We ran DD-r²SCANH with spin-orbit coupling on tetragonal magnesium cadmium zinc telluride (MgCd2ZnTe4) [I-4, #82] and found that its calculated band gap is 2.23 eV.
We ran DFT-HSE06 on triclinic lead titanium oxide (Pb4TiO10) [P-1, #2] and found that its calculated band gap is 1.46 eV.
We ran HSE06 with spin-orbit coupling on cubic platinum tin telluride (PtSnTe) [P2_13, #198] and found that its calculated band gap is 0.28 eV.
We ran DFT-HSE06 on tetradymite-type Bi2Te2Se [R-3m, #166] and found that its calculated band gap is 0.76 eV. In the lab, it shows a band gap of 0.3 eV (n-type).
When Hg24Zn7TcSe32 [I-42m] is calculated with r²SCAN+rVV10, the calculated band gap is 0.00 eV.
When monoclinic silver bismuth oxide (AgBiO2) [P2_1/m, #11] is calculated with DD-r²SCANH with spin-orbit coupling, the calculated band gap is 2.55 eV.
We ran DFT-r2SCAN on hexagonal niobium gallium carbide (Nb3GaC2) [P6_3/mmc, #194] and found that its calculated band gap is 0.00 eV.
We ran r²SCAN+rVV10 on trigonal gadolinium bismuth iodide (Gd2BiI2) [P-3m1, #164] and found that its calculated band gap is 0.00 eV.
When monoclinic Sc2GeO5 [C2/c, #15] is calculated with DFT-HSE06, the calculated band gap is 6.18 eV.
When triclinic gallium tantalum vanadium fluoride (Ga8Ta7VF48) [P1, #1] is calculated with DFT-HSE06, the calculated band gap is 1.59 eV.
We ran r²SCAN+rVV10 on hexagonal intermetallic NaLiBi [P-62m, #189] and found that its calculated band gap is 0.00 eV.
We ran GW (G0W0 from r²SCAN) on monoclinic Li2MgSiO4 [Pc, #7] and found that its calculated band gap is 8.64 eV.